1. NdTa₃O₉ (P2₁/m), (102̄) surface plane: r2SCAN (remark: 4f levels left out) ionization energy 6.98 eV